Q: What does HSE give for Zn2AgF6 [No. 136]?
A: The maximum absolute site-projected moment within Ag spheres is 0.64 μ_B.